{"formula": "Ge at an Ti site in a-Ti35Al15N50", "case": "mean across local environments, one per site", "xc": "RPBE on r²SCAN geometries", "remark": "not checked against measurements; a learned potential made the glass; some hops don't start from their lowest state; only 2 sites gave a value; sites were chosen for an easy hop of the host's atom", "attractive interaction energy with a neighbouring Ti vacancy (negative if repulsive) [eV]": 0.40, "ΔQ relative to Ti self-diffusion (ΔEm − Eb, vacancy mechanism, Eb > 0 for attraction) [eV]": -0.69}
{"formula": "Ga–N bond cleavage in Ga(OH)2(H2O)-NHGa(OH)2(H2O) (GaN cluster model) by HO2⁻ in aqueous solution with the anion's O–O bond left intact", "case": "3 additional explicit H₂O, etchant at 1 mol L⁻¹, path starting with binding of the new group at the metal center", "xc": "LC-ωPBE-D3(BJ)/SMD//B3LYP-D4", "remark": "this method missed its lab check; includes the metal's uptake of water; the metal may hold too few waters; forms with a further bridge, which can be much lower, were left out", "Gibbs free energy of the intermediate (bond intact, new non-water ligand on the metal) relative to the separated reactants at 25 °C [kJ mol⁻¹]": -48.1}
{"formula": "Pt at an Ru site in a-Ru46W28N26", "case": "mean across local environments, one per site", "xc": "PBEsol on r²SCAN geometries", "remark": "not checked against measurements; a learned potential made the glass; only 1 site gave a value; sites were chosen for an easy hop of the host's atom", "attractive interaction energy with a neighbouring Ru vacancy (negative if repulsive) [eV]": 0.14}
{"formula": "polar orthorhombic zirconia", "case": "Ba incorporated on the Zr sublattice (BaZr), best-case growth conditions for incorporation, μ_Ba = -5.69 eV and μ_Zr = -8.99 eV with the elemental standard states as zero", "xc": "r²SCAN with HSE06 band edges", "remark": "not converged with the cell's size; not checked against measurements", "E_form at the VBM (q = 0) [eV]": 5.03}
{"formula": "sinoite (disilicon dinitride oxide)", "case": "Ca interstitial defect (Ca_i), at the lowest point of the migration energy curve", "xc": "DFT (r2SCAN)", "remark": "not checked against measurements", "relaxation volume of the defect with charge +2, electron chemical potential at the VBM [Å^3]": 0.6, "relaxation volume of the defect with charge +2, electron chemical potential at the CBM [Å^3]": 21.9}
{"formula": "reaction SiH3N(CH3)2* → SiH2N(CH3)2* + H* on Si-terminated NiSi2(111) precovered with 7.8 CO per nm²", "case": "in-plane cell area 1.15 nm²", "xc": "RPBE//rev-vdW-DF2", "remark": "the layer has a lower arrangement that the search missed; the layer is metastable; it binds differently on the clean surface", "ΔEa,app (covered − clean), with gas-phase reference states [eV]": 1.11}
{"formula": "In adatom defect on a suspended 1T-HfSe2 monolayer", "xc": "hybrid DFT (HSE06)", "remark": "a shallow level, mostly set by the cell's size; depends on the cell's size; such values missed their lab check", "ε(+/0) − Ev [eV]": 1.12, "Ec − ε(+/0) [eV]": 0.24, "position of the +1/0 defect transition level relative to E_vac [eV]": -5.02}
{"formula": "protonolysis reaction SiCl3CH3(g) + HCl(g) → SiCl4(g) + CH4(g)", "xc": "ωB97M-V//ωB97X-D3(BJ)", "remark": "this method missed its lab check on activation energies", "enthalpy of activation at 298 K (singlet pathway, from separated reactants) [kJ mol⁻¹]": 212.6}
{"formula": "ditantalum nitride (Ta2N)", "sg": "#162", "case": "vacancy-assisted La migration, occupying the Ta lattice site, associated with a missing Ta atom", "xc": "PBEsol on r²SCAN geometries", "remark": "not checked against measurements; activation energies built on it missed their lab check", "Em in the (001) plane [eV]": 4.37, "upper bound on the barrier to 3D long-range migration, Em [eV]": 4.70, "energy of the highest solute–vacancy exchange transition state above the lowest-energy solute–vacancy pair [eV]": 4.37}
{"formula": "silylation intermediate (IrCl(CO)3 + SiH2Cl2 → Ir(SiHCl2)(CO)3 + HCl, gas phase)", "case": "singlet, containing the reactant's Ir–Cl bond and the product's Ir–Si bond but no other reacting bond", "xc": "PBE0-D3(BJ)//ωB97X-D3(BJ)", "remark": "not checked against measurements", "relative enthalpy ΔH at 298 K (isolated reactants taken as zero) [kJ mol⁻¹]": -74.1}
{"formula": "amorphous indium zinc oxide with an atomic In:Zn ratio of 1:5", "case": "O atom (neighbours Zn at 1.90 Å (which has 3 O), Zn at 1.94 Å (4 O), Zn at 1.98 Å (4 O), Zn at 2.03 Å (4 O); 3.02 Å from the defect) at an O vacancy (charge 0; the missing O was bonded to 1 In and 3 Zn; nearest metals In at 2.1 Å, Zn at 2.2 Å, Zn at 2.5 Å, Zn at 2.7 Å and Zn at 3.1 Å), 1 eV line broadening, absolute energy scale set by the measured peak of ZnO", "xc": "r²SCAN with half a core hole", "remark": "not checked against measurements; a learned potential made the glass; it may ionize in a larger cell", "peak photoabsorption cross section in the single-peaked O K-edge spectrum [Mb]": 1.36}
{"formula": "TaN", "sg": "P-62m", "case": "Pt migration by the interstitial mechanism", "xc": "optB86b-vdW on r²SCAN geometries", "remark": "not checked against measurements", "migration energy along [001] [eV]": 3.07, "upper bound on the barrier to 3D long-range migration, Em [eV]": 3.89, "relative energy of the true interstitial configuration, referenced to the most stable configuration with the atom on a host site [eV]": 1.75, "interstitial migration energy Em along a path that never takes a substitutional site [eV]": 1.90}
{"formula": "MgZnO2", "sg": "Pmc21", "case": "Ta on Mg's site, an ordered alloy", "xc": "hybrid DFT (HSE06)", "remark": "this charge state isn't settled", "nearest-neighbour distance dNN of Ta (neighbour: O), charge +3 [angstrom]": 1.86, "off-center distance of the Ta dopant, charge state +3 [angstrom]": 0.06, "nearest-neighbour distance dNN of Ta (neighbour: O), charge +2 [angstrom]": 1.92, "off-center distance of the Ta dopant, charge state +2 [angstrom]": 0.14}
{"formula": "uncovered (110) surface of TiO2 with the rutile structure", "case": "ordered monolayer of the phosphonic acid C18H39O3P (R-PO(OH)2 → RPO3H* + H*, R = octadecyl, H* on a surface anion)", "xc": "rev-vdW-DF2", "remark": "not checked against measurements; sensitive to the slab's thickness; a small difference, which magnifies errors; at one density or more, protons moved, so the layer isn't quite the equation's product", "ΔE_rxn per additional molecule for a coverage change from 2.61 to 3.49 nm⁻² (exothermic if negative) [eV]": -3.4}
{"formula": "ordered ZnSe0.25S0.75", "sg": "#215", "case": "Y incorporated on the Zn sublattice (YZn), chemically ordered alloy, elemental reservoirs (Δμi = 0 for all species)", "xc": "rev-vdW-DF2 with HSE06 band edges", "remark": "not checked against measurements", "formation energy ΔEf with the Fermi level at the center of the bandgap [eV]": -1.64, "most stable charge state with the Fermi level at midgap [e]": 1}
{"formula": "the reaction HfCp2N* → HfCp2* + N* on Hf/N-terminated HfN(100)", "xc": "harmonic transition-state theory on rev-vdW-DF2", "remark": "this method missed its lab check on barriers; an adsorbate's ring lies on the surface, and has nearly left its metal; the barrier may be far too high, as the path may not begin at the reactant's lowest pose", "log₁₀ of the forward rate constant kf (s⁻¹) at 200 °C": -16.9, "log₁₀ of the forward rate constant kf (s⁻¹) at 300 °C": -11.8, "log₁₀ of the forward rate constant kf (s⁻¹) at 400 °C": -8.2}